DFT results

the reaction CH2OH* → CHOH* + H* on Cu(111) was studied in RPBE//rev-vdW-DF2 (remark: not checked against measurements), where its surface reaction energy ΔE, each adsorbate in its own cell equals 0.39 eV.

Within HSE, an O vacancy near an interface of the HfO₂/SiO₂/Si(001) stack (2.6 Å into the amorphous SiO2 from interface 3, the second interface of SiO2 with HfO2, at a site bonded to 1 Hf + 1 Si) (remark: one site in one model; shallow levels aren't counted) is found to have an equilibrium trap charge state with E_F at E_v of Si of 2 e and a stable charge state with the Fermi level at the conduction band minimum of Si of 0.00 e.